Computed values

* Gd2Os3Ga8Al2 [P4/mbm]: PBE+U total magnetic moment per atom 0.0 μB per atom
* zinc-blende HfN: DFT (PBEsol) lattice constant a 4.860 Å, density ρ 11.14 g/cc, mean distance to the closest neighbouring atom 2.105 Å; vs measured: HfN (NaCl type, Fm-3m): density = 13.8 g/cm³ (X-ray density)
* BaGaBO3Cl2 [P63/m]: DFT (PBEsol) (remark: doubtful) hole conductivity effective mass (directional harmonic mean) 1.231 m_0
* NaFeAlF6 [Imma]: PBE+U average volume per atom 14 Å^3/atom